At the transition-state theory on ωB97M-V//r2SCAN+rVV10 level, MoOCl4 adsorbed on amorphous HfO2 with 6.7 OH per nm² (1.19 nm² cell) (remark: not checked against measurements; includes a rearrangement of the surface; one patch of a glass that a learned potential made) shows an Arrhenius activation energy of molecular desorption at 250 °C of 2.10 eV, a log10 of the first-order rate constant for molecular desorption in s⁻¹ at 150 °C of -7.3, a log10 of the first-order rate constant for molecular desorption in s⁻¹ at 250 °C of -2.5, a log10 of the first-order rate constant for molecular desorption in s⁻¹ at 350 °C of 0.8 and a log10 of the first-order rate constant for molecular desorption in s⁻¹ at 450 °C of 3.1.